Calculated properties

OsPbCl$_6$ [C2/c, #15] by r²SCAN+rVV10 → electron effective mass for density of states calculations 10 m_e, electron effective density of states (Nc) at room temperature 8e+20 cm⁻³, CB1–CB2 separation within the CBM spin channel 0.00 eV, valence-band hole effective mass 7.5 m_e, hole density-of-states effective mass 5.9 m_e, effective DOS N$_v$ (T = 300 K) 3.6e+20 cm⁻³
LiDyS2 [R-3m] by r²SCAN → electron effective mass for density of states calculations 1.2 m_e, electron effective density of states (Nc) at room temperature 3.2e+19 cm⁻³, ΔE to next CB 3.10 eV, valence-band hole effective mass 0.96 m_e, hole density-of-states effective mass 2.7 m_e, effective DOS N$_v$ (T = 300 K) 1.1e+20 cm⁻³
UHIBr [R3m] by r²SCAN+rVV10 → electron effective mass for density of states calculations 1.9 m_e, electron effective density of states (Nc) at room temperature 6.6e+19 cm⁻³, CB1–CB2 separation within the CBM spin channel 0.09 eV, valence-band hole effective mass 20 m_e, hole density-of-states effective mass 14 m_e, effective DOS N$_v$ (T = 300 K) 1.4e+21 cm⁻³
C12H15N5O3 [P-1] by r²SCAN+rVV10 → electron effective mass for density of states calculations 7.4 m_e, electron effective density of states (Nc) at room temperature 5.1e+20 cm⁻³, ΔE to next CB 0.04 eV, valence-band hole effective mass 40 m_e, hole density-of-states effective mass 11 m_e, effective DOS N$_v$ (T = 300 K) 9.2e+20 cm⁻³
AsS$_5$Cl [P1, #1] by r²SCAN+rVV10 → electron effective mass for density of states calculations 2.0 m_e, electron effective density of states (Nc) at room temperature 7.3e+19 cm⁻³, ΔE to next CB 0.27 eV, valence-band hole effective mass 1.3 m_e, hole density-of-states effective mass 2.6 m_e, effective DOS N$_v$ (T = 300 K) 1e+20 cm⁻³
K2Li2ThS4 [C2/m] by r²SCAN → electron effective mass for density of states calculations 2.0 m_e, electron effective density of states (Nc) at room temperature 7e+19 cm⁻³, ΔE to next CB 0.75 eV, valence-band hole effective mass 2.9 m_e, hole density-of-states effective mass 4.3 m_e, effective DOS N$_v$ (T = 300 K) 2.3e+20 cm⁻³
SrCo$_2$P$_2$O$_8$ [P$\bar{1}$, #2] by r²SCAN+U → electron effective mass for density of states calculations 20 m_e, electron effective density of states (Nc) at room temperature 2.3e+21 cm⁻³, CB1–CB2 separation within the CBM spin channel 0.06 eV, energy offset to the CBM of the other spin channel 0.37 eV, hole density-of-states effective mass 16 m_e, effective DOS N$_v$ (T = 300 K) 1.6e+21 cm⁻³
FeCu$_2$F$_6$ [P2$_1$/c, #14] by r²SCAN+U → electron effective mass for density of states calculations 14 m_e, electron effective density of states (Nc) at room temperature 1.4e+21 cm⁻³, CB1–CB2 separation within the CBM spin channel 0.00 eV, valence-band hole effective mass 11 m_e, hole density-of-states effective mass 9.4 m_e, effective DOS N$_v$ (T = 300 K) 7.3e+20 cm⁻³
PbFe2V2O8F2 [C2/m] by r²SCAN+U → electron effective mass for density of states calculations 11 m_e, electron effective density of states (Nc) at room temperature 9.5e+20 cm⁻³, CB1–CB2 separation within the CBM spin channel 0.00 eV, valence-band hole effective mass 3.2 m_e, hole density-of-states effective mass 3.8 m_e, effective DOS N$_v$ (T = 300 K) 1.8e+20 cm⁻³
K3FeO4 [Pnma] by r²SCAN+U → electron effective mass for density of states calculations 9.7 m_e, electron effective density of states (Nc) at room temperature 7.6e+20 cm⁻³, CB1–CB2 separation within the CBM spin channel 0.00 eV, energy offset to the CBM of the other spin channel 1.22 eV, valence-band hole effective mass 2.9 m_e, hole density-of-states effective mass 2.9 m_e
NaYB$_4$H$_{16}$ [Cmcm, #63] by r²SCAN → electron effective mass for density of states calculations 2.0 m_e, electron effective density of states (Nc) at room temperature 7.2e+19 cm⁻³, ΔE to next CB 0.00 eV, valence-band hole effective mass 4.7 m_e, hole density-of-states effective mass 12 m_e, effective DOS N$_v$ (T = 300 K) 1.1e+21 cm⁻³
LiBBr$_4$ [P$\bar{4}$2c, #112] by r²SCAN+rVV10 → electron effective mass for density of states calculations 1.3 m_e, electron effective density of states (Nc) at room temperature 3.9e+19 cm⁻³, ΔE to next CB 0.43 eV, valence-band hole effective mass 2.4 m_e, hole density-of-states effective mass 2.1 m_e, effective DOS N$_v$ (T = 300 K) 7.5e+19 cm⁻³
Y$_3$CmS$_6$ [P2$_1$/m, #11] by r²SCAN → electron effective mass for density of states calculations 0.94 m_e, electron effective density of states (Nc) at room temperature 2.3e+19 cm⁻³, CB1–CB2 separation within the CBM spin channel 0.49 eV, valence-band hole effective mass 0.76 m_e, hole density-of-states effective mass 1.0 m_e, effective DOS N$_v$ (T = 300 K) 2.6e+19 cm⁻³
Cs(BF4)2 [C2/m] by r²SCAN → electron effective mass for density of states calculations 25 m_e, electron effective density of states (Nc) at room temperature 3.1e+21 cm⁻³, valence-band hole effective mass 20 m_e, hole density-of-states effective mass 11 m_e, effective DOS N$_v$ (T = 300 K) 9.4e+20 cm⁻³, splitting between the top valence band and the next same-spin band 0.00 eV
Y4CoCr3O12 [P-1] by r²SCAN+U → electron effective mass for density of states calculations 3.1 m_e, electron effective density of states (Nc) at room temperature 1.4e+20 cm⁻³, CB1–CB2 separation within the CBM spin channel 0.08 eV, energy offset to the CBM of the other spin channel 0.17 eV, valence-band hole effective mass 4.3 m_e, hole density-of-states effective mass 3.3 m_e
YLi$_2$AtO$_6$ [R$\bar{3}$, #148] by r²SCAN → electron effective mass for density of states calculations 2.7 m_e, electron effective density of states (Nc) at room temperature 1.1e+20 cm⁻³, ΔE to next CB 4.99 eV, valence-band hole effective mass 4.5 m_e, hole density-of-states effective mass 10 m_e, effective DOS N$_v$ (T = 300 K) 8e+20 cm⁻³
Tl$_2$Li$_3$Br$_5$ [C2/m, #12] by r²SCAN+rVV10 → electron effective mass for density of states calculations 1.0 m_e, electron effective density of states (Nc) at room temperature 2.5e+19 cm⁻³, ΔE to next CB 0.86 eV, valence-band hole effective mass 0.74 m_e, hole density-of-states effective mass 0.74 m_e, effective DOS N$_v$ (T = 300 K) 1.6e+19 cm⁻³
LiTlPdO4 [Imma] by r²SCAN → electron effective mass for density of states calculations 0.72 m_e, electron effective density of states (Nc) at room temperature 1.5e+19 cm⁻³, ΔE to next CB 0.50 eV, valence-band hole effective mass 1.5 m_e, hole density-of-states effective mass 1.6 m_e, effective DOS N$_v$ (T = 300 K) 5.1e+19 cm⁻³
Cd$_3$Na$_2$Br$_8$ [C2/m, #12] by r²SCAN+rVV10 → electron effective mass for density of states calculations 0.33 m_e, electron effective density of states (Nc) at room temperature 4.7e+18 cm⁻³, ΔE to next CB 1.15 eV, valence-band hole effective mass 2.8 m_e, hole density-of-states effective mass 4.3 m_e, effective DOS N$_v$ (T = 300 K) 2.3e+20 cm⁻³
C$_{14}$H$_{12}$BrNO$_4$ [C2, #5] by r²SCAN+rVV10 → electron effective mass for density of states calculations 8.0 m_e, electron effective density of states (Nc) at room temperature 5.7e+20 cm⁻³, ΔE to next CB 0.01 eV, valence-band hole effective mass 31 m_e, hole density-of-states effective mass 15 m_e, effective DOS N$_v$ (T = 300 K) 1.5e+21 cm⁻³
SrCO$_3$ [C2/m, #12] by r²SCAN → electron effective mass for density of states calculations 0.72 m_e, electron effective density of states (Nc) at room temperature 1.5e+19 cm⁻³, ΔE to next CB 0.92 eV, valence-band hole effective mass 2.8 m_e, hole density-of-states effective mass 5.3 m_e, effective DOS N$_v$ (T = 300 K) 3.1e+20 cm⁻³
VPbKCl$_6$ [P312, #149] by r²SCAN+U+rVV10 → electron effective mass for density of states calculations 6.5 m_e, electron effective density of states (Nc) at room temperature 4.2e+20 cm⁻³, CB1–CB2 separation within the CBM spin channel 1.39 eV, energy offset to the CBM of the other spin channel 1.28 eV, valence-band hole effective mass 2.4 m_e, hole density-of-states effective mass 2.4 m_e
NaMg$_3$H$_2$P$_3$O$_{12}$ [C2/c, #15] by r²SCAN → electron effective mass for density of states calculations 0.47 m_e, electron effective density of states (Nc) at room temperature 8.2e+18 cm⁻³, ΔE to next CB 2.24 eV, valence-band hole effective mass 23 m_e, hole density-of-states effective mass 22 m_e, effective DOS N$_v$ (T = 300 K) 2.5e+21 cm⁻³
InAlB$_2$O$_6$ [R$\bar{3}$, #148] by r²SCAN → electron effective mass for density of states calculations 0.64 m_e, electron effective density of states (Nc) at room temperature 1.3e+19 cm⁻³, ΔE to next CB 2.47 eV, valence-band hole effective mass 3.3 m_e, hole density-of-states effective mass 8.7 m_e, effective DOS N$_v$ (T = 300 K) 6.5e+20 cm⁻³